Calculated properties

| formula | space group | case | functional | result |
|---|---|---|---|---|
| Au6HgSn | R-3m | - | DFT (LDA) | density of states within about 0.2 eV of the Fermi energy 0.286 states/eV per atom |
| MoO2 | P42/mnm | on the lattice of PbO2 | DFT-r2SCAN | density of states within about 0.2 eV of the Fermi energy 0.227 states/eV per atom; spin polarization around the Fermi energy 100 %; largest on-site spin moment 1.974 μB |